DFT results

LAK run on Sn3SiO8 (R-3, #148), (0001) biaxial strain, ε = +1% finished: calculated bandgap = 2.08 eV